With RPBE at r2SCAN's lattice, we obtain for the H-vacancy pair (H_i–V_As) in zinc-blende aluminium arsenide (No. 216) (charge 0, C2v symmetry, local vibrational mode: the highest of 7, an asymmetric Al-H-Al stretch) (remark: the cell may be too small; may depend on the cell's size and k-points; rough, as the stretch pulls hard on its neighbours) a harmonic vibrational wavenumber of 1162 cm-1.
Calculations on the isolated Mg adatom on Au(111) at an A step (square microfacet) with transition-state theory on RPBE with r2SCAN+rVV10's prefactor (remark: the same calculation in r2SCAN+rVV10 missed its lab check on barriers; the adatom is metastable, as it's lower once it enters or rearranges the surface) yield a single-path rate of adatom descent at the step via the hopping mechanism at 25 °C of 4.1e+07 s⁻¹, a single-path rate of adatom descent at the step via the hopping mechanism at 100 °C of 4e+08 s⁻¹, a single-path rate of adatom descent at the step via the hopping mechanism at 250 °C of 5.5e+09 s⁻¹ and a single-path rate of adatom descent at the step via the hopping mechanism at 400 °C of 2.3e+10 s⁻¹.
With r2SCAN+rVV10//rev-vdW-DF2, we obtain for Al(CH3)3 adsorbed on Al-terminated Al3Ti(110) precovered with 15.0 F per nm² (1.4 nm² cell) (remark: the same calculation in rev-vdW-DF2 missed its lab check on clean surfaces; the surface itself rearranges; an adsorbed state may be short-lived; the layer has a lower arrangement that the search missed; may include a further rebuilding of the surface; it binds differently on the clean surface) a shift in adsorption energy vs. the clean surface (positive if weaker) of 0.20 eV.
Calculations on the H-F pair (H_i–F_O) in theta-aluminium oxide (No. 12) (charge -1, spin 1/2, on the O site with 3 Al at a mean 1.83 Å, about C1 symmetry, nucleus: H with 2 Al at 1.65 to 1.66 Å, part of the defect, 2.86 Å from the atom with the most spin) with PBEsol on HSE06 geometries (remark: this charge is never the stable one) yield an isotropic component of the ¹H hyperfine tensor of 17.0 MHz, an electron–nuclear dipolar coupling A_dip of ¹H (A∥ = A_iso + 2A_dip) of 3.58 MHz and a Voronoi atomic spin population ρ of 0.032 electrons.
With RPBE, we obtain for Ca at the Cu(111)/TiN(111) coincidence interface with N-terminated TiN (one solute atom per 0.66 nm², matched at 4:3 surface cells, rotated by 30°, TiN strained by -2.4% and -2.4%) (remark: the same calculation in r2SCAN missed its lab check; an idealized interface, with no sites tried inside the TiN; may depend strongly on the coverage; the two sides sheared, so it depends on the coverage) an effect of solute on work of separation, per solute atom, Rice-Wang (positive = cohesion-enhancing, negative = embrittling), TiN-side fracture surface carrying the solute of -2.65 eV.
With r²SCAN, we obtain for a Zr interstitial (Zr_i) in zircon-type hafnium(IV) silicate (in the lowest form on its migration path) (remark: not checked against measurements) a lowest diagonal component of the elastic dipole tensor in its principal axes, for charge state +2 and a Fermi level at the valence band edge (positive if it swells the crystal) of 8.3 eV, an elastic dipole tensor, middle principal component, q = +2, EF at VBM, positive if the defect expands the lattice of 23.4 eV and a most positive principal value of the elastic dipole tensor for charge state +2, Fermi level pinned at the VBM (positive for an expansive defect) of 32.8 eV.
Calculations on a shorted capacitor of polar (Pca21) Hf0.5Zr0.5O2 (001) between Ti-ended TiN(111) electrodes (8 cation planes thick, ordered alloy, rock-salt TiN strained to fit the film, abrupt single-domain model, polarization counted from cubic fluorite) with PBEsol with a finer k-mesh on r2SCAN+rVV10 geometries (remark: the same calculation in HSE06 missed its lab check; the film became distorted at an interface) yield an electron Schottky barrier height with polarization pointing away from the interface of 0.77 eV and an n-type SBH (polarization into the interface) of 0.32 eV.
With HSE06, we obtain for Ga on As's site next to Te on As's site in zinc-blende GaAs (F-43m) (charge 0, spin 1/2, about Cs symmetry, nucleus: Ga with 4 As at 2.46 Å, 6.18 Å from the atom with the most spin) (remark: the isotropic part lacks core polarization) a smallest-magnitude principal value of the ⁶⁹Ga hyperfine tensor of 35.1 MHz, a ⁶⁹Ga principal hyperfine coupling constant (second largest in magnitude) of 36.2 MHz and a ⁶⁹Ga A-tensor eigenvalue of largest magnitude of 57.7 MHz.
With PBEsol, we obtain for the band of the symmetric C-H stretch of CH3 bonded to C (the higher in wavenumber of 2 such; one mode per cell) at the reacting site after the step ZnEt2 → ZnEt* + Et* on clean Rh(111) surface (1.0 nm² cell) (remark: not checked against measurements; the product may have lower forms) a per-cell infrared absorption intensity for light polarized normal to the surface of 15 km/mol.
With ωB97X-D3(BJ), we obtain for the protonolysis reaction Ti(OH)2F2(g) + H2O(g) → Ti(OH)3F(g) + HF(g) a length of the first reactant's titanium–fluorine bond undergoing reaction of 1.77 Å, a Mayer bond order of the reacting Ti-F bond in the first reactant of 0.93, a Hirshfeld atomic charge on titanium in reactant 1 of 0.76 e, a length of the hydrogen–oxygen bond that reacts in the second reactant of 0.96 Å and a H–O Mayer bond order in the second reactant (reacting bond) of 1.00.
Calculations on the etch step (*Si)GeCl3 + *Si-Cl → *Si-*Si + GeCl4(g), where the two that stay were already bonded before the step (GeCl4 leaving, with a neighbour's Cl; once the site has reacted with 2 HCl) on Si0.5Ge0.5(100)-(2×1), with one Cl on each dimer atom (at the Ge that starts bonded to Cl at 2.15, Cl at 2.15, Cl at 2.15 and Si at 2.43 Å, whose 2.43 Å bond breaks, 1.22 nm² cell) with r2SCAN+rVV10 (remark: includes the strain of a crowded layer; its k-points omit Γ, so the gap may be too wide; one random arrangement of the alloy) yield a highest occupied level of the slab relative to the vacuum level before reaction of -6.34 eV and a vacuum-referenced lowest unoccupied eigenvalue of the slab prior to the step of -4.75 eV.
With ωB97X-D3(BJ), we obtain for the reactant complex of the gas-phase ligand exchange Sb(N(CH3)2)3 + Al(CH3)3 → Sb(N(CH3)2)2(CH3) + Al(N(CH3)2)(CH3)2 (singlet) an Al–N distance (bond formed in the reaction) of 2.03 Å and an Al–N Mayer BO (bond made in the reaction) of 0.46.
Calculations on the Zn-C pair (Zn_Al–C_N) in wurtzite aluminium nitride (in its lowest form at each charge) with r²SCAN (remark: not checked against measurements) yield a lowest diagonal component of the elastic dipole tensor in its principal axes, for charge state -1 and a Fermi level at the valence band edge (positive if it swells the crystal) of -0.5 eV, an elastic dipole tensor, middle principal component, q = -1, EF at VBM, positive if the defect expands the lattice of 15.3 eV and a most positive principal value of the elastic dipole tensor for charge state -1, Fermi level pinned at the VBM (positive for an expansive defect) of 15.3 eV.
With ωB97M-V/SMD//B3LYP-D4, we obtain for H3O⁺-mediated Si–C bond hydrolysis in Si(OH)3–CH3 (low-k SiCOH cluster model) in aqueous solution (4 further explicit waters, etchant at 1 mol/L, dissociative path) (remark: this method missed its lab check; probably too high, as the hydronium must stay beside the bond) a ΔE_elec of the reactant complex vs. separated reactants of -43.0 kJ/mol, an electronic energy of the first intermediate relative to the separated reactants (with the bond broken and nothing in its place) of 89.5 kJ/mol, an electronic energy of the second saddle point (H transfer) relative to the separated-reactant asymptote of 91.3 kJ/mol, an electronic energy of the second intermediate relative to the separated reactants (with the bond broken and nothing in its place) of 90.6 kJ/mol and an electronic energy ΔE of the product complex referenced to the free reactants of -115.5 kJ/mol.
With rev-vdW-DF2, we obtain for the elementary step HCOOH(ad) → HCOO(ad) + H(ad) on acac-modified Ir(111) (ligand density 3.1 nm⁻²) (1.61 nm² cell, acac: acetylacetonate) (remark: this method missed its lab check on clean surfaces' barriers; the layer rearranges into a lower form than its reference; the layer has a lower arrangement that the search missed; counts from the reactant's rearranged layer; the top may be too high, as its layer is in a higher form than the reactant's; the search may have missed a lower arrangement of the layer) an activation energy from the adsorbed reactant of 0.83 eV.
Calculations on an isolated Cu adatom on Al(111) with 25% Si in the top layer with transition-state theory on r2SCAN+rVV10 (remark: not checked against measurements; the adatom is metastable, as it's lower once it enters or rearranges the surface; it's partly embedded in the top layer; the added element's arrangement is assumed; the prefactor is assumed, and may be tenfold off) yield a surface exchange rate per path for the adatom at 25 °C of 1.2e+10 s⁻¹, a surface exchange rate per path for the adatom at 100 °C of 3.8e+10 s⁻¹ and a surface exchange rate per path for the adatom at 250 °C of 1.5e+11 s⁻¹.
With LC-ωPBE-D3(BJ)/SMD//B3LYP-D4, we obtain for the attack of H2O2 on the Si-N bond of the silicon nitride model cluster SiF3-N(SiH3)2 in aqueous solution, cleaving it with the O-O bond of H2O2 preserved (3 further explicit waters, etchant at 1 mol/L, associative path) (remark: this method missed its lab check) a complexation free energy at 25 °C (reactant complex minus separated reactants) of 33.0 kJ/mol, an activation free energy from the separated reactants to the first transition state (Si–O bond formation) at 25 °C of 45.7 kJ/mol, a free-energy difference at 25 °C (first intermediate, an adduct, minus separated reactants) of 16.7 kJ/mol, a Gibbs energy ΔG of transition state 2 (transfer of hydrogen) relative to the infinitely separated reactants at 25 °C of 49.5 kJ/mol, a Gibbs free energy of the second intermediate (adduct) relative to the separated reactants at 25 °C of 15.0 kJ/mol and a relative Gibbs energy of the third transition state (hydrogen transfer, 25 °C, separated reactants = 0) of 35.0 kJ/mol.
With rev-vdW-DF2, we obtain for the reaction Ru(C6H6)(chd)* + O* → Ru(chd)* + cyclo[CH(O)CHCHCHCHCH]* on Ru(0001) precovered with 7.5 O per nm² (1.59 nm² cell, chd: 1,3-cyclohexadiene) (remark: this method missed its lab check on clean surfaces' barriers; the path may rise further; only an estimate, as no saddle converged) an activation energy relative to the separately adsorbed reactants of 0.94 eV.
Calculations on barium difluoride (BaF2) (No. 225) (fluorite-type structure, in shear on (001) along [100], other stresses relaxed) with r²SCAN (remark: past the first instability in r2SCAN) yield a strain perpendicular to the slip plane at a shear strain of 31.5% of 4.1 %, a strain perpendicular to the slip plane at a shear strain of 35% of 5.3 %, a strain perpendicular to the slip plane at a shear strain of 38.5% of 6.4 %, a strain perpendicular to the slip plane at a shear strain of 42% of 7.5 % and a strain perpendicular to the slip plane at a shear strain of 45.5% of 8.3 %.
With DD-RSH-CAM, we obtain for O substituting for Se (O_Se) in monoclinic arsenic(III) selenide (No. 14) (on the 4e site with 2 As neighbours at a mean 2.41 Å) (remark: a lower state may be missing) an only stable charge state of 0.00 e.
With r²SCAN, we obtain for an In atom (bonded to 4 O; 4.00 Å from the defect) at interstitial H (charge -1; as a hydroxyl; nearest metals In at 2.5 Å, In at 2.5 Å, In at 2.7 Å, Zn at 2.8 Å and In at 2.9 Å) in amorphous In-Zn-O with In:Zn = 1:1 (remark: not checked against measurements; a learned potential made the glass; it may ionize in a larger cell; metals trap two of the electrons, and in HSE06 such forms are almost never as stable as charge +1; without the cell's charged background, about 0.2 eV higher per unit of positive charge; with the core hole its sign may differ) an initial-state In 1s core-level binding energy shift relative to the In average in the defect-free film of 0.38 eV and an In 1s binding energy shift in the initial-state approximation, relative to the same atom without the defect of -0.03 eV.
Calculations on interstitial O near the interface of SiO2 on the polar faces of 4H-SiC (0.6 Å into the amorphous SiO2 from interface 2, the C face, (000-1), of 4H-SiC against SiO2, bonded to 1 C + 2 Si at charge +2, bonded to 2 Si at charge -2) with HSE06 (remark: one site in one model; this method missed its lab check) yield an isotropic C-13 HFC of the atom with the most spin, q = -1 of 102.5 MHz.
With HISS, we obtain for an Al vacancy near the heterointerface of Al0.25Ga0.75N grown pseudomorphically on GaN(0001) (1.0 Å into the Al0.25Ga0.75N from interface 2, the N face, (000-1), of GaN against Al0.25Ga0.75N, at a site bonded to 4 N) (remark: one site in one model; the defect moves or rebonds away from this site; the same calculation in HSE06 missed its lab check) an effective correlation energy U (negative for negative-U behavior), charge state +3 of 1.34 eV.
Calculations on the band of the antisymmetric deformation of CH3 bonded to O (4 modes per cell) at the reacting site after the step Si-H* + SiPh(OMe)3 → Si-SiPh(OMe)2* + MeOH on Si(100)-(2×1) with the dangling bond of each dimer atom saturated by H (1.2 nm² cell) with r2SCAN+rVV10 (remark: the product may have lower forms) yield an intensity-weighted centroid of the harmonic frequencies of 1479 cm-1 and an ω_harm (D in place of H) of 1066 cm-1.
Calculations on the Cl-C pair (Cl_C–C_Si) in 4H-carborundum (4H polytype, charge +2, spin 1/2, on the hexagonal site of Si and the quasi-cubic site of C, about Cs symmetry, nucleus: Si with 4 C at 1.90 to 1.98 Å, 3.2 Å from the atom with the most spin) with DD-PBE0 on HSE06 geometries yield a Voronoi atomic spin population ρ of 0.041 electrons.
With transition-state theory with Eckart tunneling on ωB97M-V//ωB97X-D3(BJ), we obtain for the gas-phase protolysis Pt(MeCp)(CH3)I2 + HI → Pt(MeCp)I3 + CH4 (remark: this method missed its lab check on rates) a decadic logarithm of the reaction rate constant in cm³ per molecule per second at 100 °C in the high-pressure limit of -33.4, a decadic logarithm of the reaction rate constant in cm³ per molecule per second at 200 °C in the high-pressure limit of -29.3, a decadic logarithm of the reaction rate constant in cm³ per molecule per second at 300 °C in the high-pressure limit of -26.6 and a decadic logarithm of the reaction rate constant in cm³ per molecule per second at 400 °C in the high-pressure limit of -24.7.
Calculations on the etch step (*O)2SiF2 + CF4(g) → (*O)SiF3 + *OCF3 (CF4 breaking the Si-O back bond; once the site has reacted with 1 HF) on amorphous SiO2 with a surface F coverage of 4.1 nm⁻² (at the Si that starts bonded to F at 1.56, F at 1.57, O at 1.60 and O at 1.60 Å, whose 1.60 Å bond breaks, 1.45 nm² cell) with transition-state theory on rev-vdW-DF2//r2SCAN+rVV10 (remark: r2SCAN+rVV10 missed its lab check on barriers; one patch of a glass that a learned potential made; one site of one small amorphous model; the surface is metastable, as it has a lower form) yield a base-10 logarithm of the reaction rate in s⁻¹ per unoccupied site, starting from the gaseous reactant at 1 Torr and 25 °C of -46.6, a base-10 logarithm of the reaction rate in s⁻¹ per unoccupied site, starting from the gaseous reactant at 1 Torr and 250 °C of -25.8, a base-10 logarithm of the reaction rate in s⁻¹ per unoccupied site, starting from the gaseous reactant at 1 Torr and 600 °C of -14.6, a log10(k/s⁻¹) for barrier crossing from the adsorbed state at 25 °C of -39.2 and a log10(k/s⁻¹) for barrier crossing from the adsorbed state at 250 °C of -17.3.
With r2SCAN+rVV10 + harmonic transition-state theory on rescaled rev-vdW-DF2 geometries and vibrations, we obtain for outward diffusion of F at the Pd(111) surface (the most weakly bound atom of an adsorbed layer of 5.0 F atoms/nm² (3 per cell), with the others left on the surface, from its most stable site 2.15 to 4.3 Å deep to that on the surface) (remark: not checked against measurements; a host atom moved far off its site; the saddle leads to a state with a displaced host atom) a log₁₀(k/s⁻¹) at 200 °C of 4.6, a log₁₀(k/s⁻¹) at 300 °C of 6.1 and a log₁₀(k/s⁻¹) at 400 °C of 7.1.
Calculations on polar orthorhombic HfO2 (space group 29) with cation-site La at 6.25% and compensating O vacancies on 1.56% of the O sublattice ((111) film at +2% biaxial strain, one quasi-random Hf30La2O63 cell, uniform polarization reversal with the polar and spacer layers swapping roles) with HSE06 on r2SCAN+rVV10 geometries (remark: not checked against measurements; may be too low, as this method's own top may lie elsewhere; another path to the same state is lower) yield an energy barrier for polarization reversal of 35.0 meV per formula unit.
With PBE0-D3(BJ), we obtain for the gas-phase reaction TiCpI3 → TiCpI2 + I an entropy of reaction at 298 K and 1 bar of 143 J/(mol K).
Calculations on one P atom on suspended 1H-WSe2 monolayer with a closest-spaced top–bottom pair of Se vacancies with RPBE-D3(0) on r2SCAN+rVV10 geometries (remark: r2SCAN+rVV10 missed the one such barrier measured; bonds of the sheet break open; partly strain, at r2SCAN+rVV10's lattice constant) yield an energy of the penetration transition state with respect to the isolated atom of -2.98 eV and an energy relative to an adatom on the pristine sheet, at the transition state for passing through of -2.45 eV.
Calculations on a Zn atom (bonded to 4 O; 3.63 Å from the defect) at an O vacancy (charge 0; the missing O was bonded to 1 In and 3 Zn; nearest metals Zn at 1.7 Å, In at 1.8 Å, Zn at 2.1 Å, Zn at 2.2 Å and Zn at 3.2 Å) in amorphous In-Zn-O with In:Zn = 1:5 with r²SCAN (remark: such values missed their lab check; a learned potential made the glass; includes a lasting rearrangement of the glass) yield a C_Q (e²qQ/h) of ⁶⁷Zn of 20.6 MHz and a η (EFG) of 0.11.